1. CsMg2Zn2As3 in P-4m2, neutral Mg vacancy, 32-atom cell, from the pure elements: PBEsol energy of formation 2.43 eV
2. HfTi2SnS8 in P3m1, neutral O interstitial, 36-atom cell, from the pure elements: rVV10 energy of formation -1.03 eV